First-principles data

According to r2SCAN, TaNi5Zn2 (space group I4/mmm) has a ⟨q_Bader⟩(Ta) of 1.36 e, a ⟨q_Bader⟩(Ni) of -0.35 e and a ⟨q_Bader⟩(Zn) of 0.20 e.
According to r2SCAN, ThV2O7·2H2O (space group P-1) has a conduction-band effective mass of 6.80 mₑ.
At the r2SCAN level, Sc5Y2 (space group C2/m, no. 12) shows a compression modulus of 48 GPa.
According to r2SCAN shifted to the HSE06 gap, AcCs3As2O6 (space group P-3m1, no. 164) has a long-wavelength limit of the optical refractive index n∞ of 1.81, an ion-clamped dielectric constant of 3.27, an index of refraction at 589 nm of 1.85, a Δn (long-wavelength limit) of 0.059, an optical birefringence at 589 nm of 0.065 and an Abbe number (νd) of 30.
According to r2SCAN+rVV10, CsCuBr3 (space group C2221) has a first-order pressure coefficient of the electronic gap of -143 meV/GPa, a theoretical derivative of the band gap with respect to ln V of 2.55 eV, a theoretical change in the smallest direct energy gap per unit volumetric strain of 2.19 eV, a log-log slope of magnetic moment versus volume of 0.34 and a bulk modulus B of 17.9 GPa.
According to r2SCAN, BaPt4Ga2 (space group P42/mnm) has an absorptive part of the interband relative permittivity at 3 eV of 13 and an absorptive part of the interband relative permittivity at 5 eV of 6.0.
According to r2SCAN, Sr2ZnIn (space group P4/mmm) has a DOS at the Fermi level of 0.40 per eV per atom.
According to r2SCAN, Ta6CN2 (space group P-31m, no. 162) has a real permittivity ε′ at 633 nm of 6.6 and an imaginary part of the dielectric function at 633 nm of 23.